Calculations on hexagonal K2Ta3Se6 (P-62m, No. 189) with DFT (PBE) yield a density of 6.70 g/cm³, an energy above competing phases of -66 meV/atom, a cohesive energy of 4.78 eV/atom and a states at Fermi level of 0.39 per eV per atom.

Calculations on the F–Si–O–Si(O)(O)–F surface dimer (strain ε = +1%) with DFT (PBE) yield a strain and crowding energy of 0.18 eV per dimer and an ionisation energy of 6.17 eV.

Calculations on an interstitial H atom in monoclinic Tl2Re3Se6 (C2/c, No. 15) with r²SCAN, against HSE06's band edges yield a formation energy of interstitial H⁺ at the valence-band top, from H2 gas of 0.91 eV.

Calculations on SnSe doped to 10^18.92 cm⁻³ with sodium and grown at 340 °C with the anion chemical potential a fraction 1 of the way from the anion-poor to the anion-rich limit with VASP (PBEsol with hybrid band edges) (remark: in holes, at the solubility limit) yield a log10 of the doping limit per cm³ of 19.58.